clean TiN(100), reaction Mo(NtBu)2(NMe2)2 → Mo(NtBu)2(NMe2)* + NMe2* (Mo(NtBu)2(NMe2)2 = bis(tert-butylimido)bis(dimethylamido)molybdenum) at a full inhibitor layer of butanal (bound by butanal → C4H7O* + ½ H2; 5.6 per nm²), less one molecule per cell,, 1.78 nm² cell | r2SCAN+rVV10 (remark: an unconfirmed saddle) | d(Mo–N) of the reacting pair at the TS: 2.85 Å | d(N–Ti) of the reacting pair at the TS: 2.30 Å
W(110) (clean surface), reaction Mo(NtBu)2(NMe2)2 → Mo(NtBu)2(NMe2)* + NMe2* (Mo(NtBu)2(NMe2)2 = bis(tert-butylimido)bis(dimethylamido)molybdenum) at a full inhibitor layer of trimethoxy(propyl)silane (bound by Si(nPr)(OMe)3 → SiC5H13O2* + CH2O* + ½ H2; 2.0 per nm²), less one molecule per cell,, 1.48 nm² cell | r2SCAN+rVV10 (remark: an unconfirmed saddle; the reference layer relaxed to a lower form) | d(Mo–N) of the reacting pair at the TS: 2.47 Å | d(Mo–W) of the reacting pair at the TS: 3.03 Å | d(N–W) of the reacting pair at the TS: 2.25 Å
a-Si₃N₄ with an areal density of 4.3 per nm² for NH₂ and 4.3 per nm² for NH, reaction N-H* + MoCl5 → N-MoCl4* + HCl at a full inhibitor layer of butylamine (bound by BuNH2 → C4H11N*; 1.7 per nm²), less one molecule per cell,, 1.16 nm² cell | r2SCAN+rVV10 (remark: an unconfirmed saddle; one patch of a glass that a learned potential made; the slab has a lower form) | d(Mo–N) of the reacting pair at the TS: 2.10 Å | TS N···H distance, shorter reacting contact: 1.32 Å | TS N···H distance, longer reacting contact: 1.33 Å | d(Mo–Cl) of the reacting pair at the TS: 2.36 Å | d(H–Cl) of the reacting pair at the TS: 2.70 Å
a-TiO₂ with an OH site density of 4.1 sites/nm², reaction [C6H6N]* + MoO2Cl2 → Cl* + [C6H6N]MoO2Cl at a full inhibitor layer of aniline (bound by aniline + OH* → C6H6N* + H2O; 2.7 per nm²), less one molecule per cell,, 1.46 nm² cell | r2SCAN+rVV10 (remark: an unconfirmed saddle; one patch of a glass that a learned potential made) | d(Mo–N) of the reacting pair at the TS: 2.32 Å | d(Cl–Ti) of the reacting pair at the TS: 2.99 Å | d(Mo–Cl) of the reacting pair at the TS: 2.34 Å | d(N–Ti) of the reacting pair at the TS: 2.18 Å